Calculated properties

When a S dopant on an O site in monoclinic hafnium dioxide (3-fold Hf-coordinated O site, mean distance 2.08 Å, total magnetic moment 0 μB for q = +6 and 1 μB for q = +5, metastable configuration for q = +6) is calculated with r²SCAN (remark: it has rearranged away from the named sites; the same atoms are lower as another defect; one charge is never the lowest (negative U); an unsure charge correction), the mass-weighted displacement ΔQ between the charge states (+6/+5) is 5.78 amu^½ Å and the largest displacement of an atom between the charge states (+6/+5) is 0.79 Å.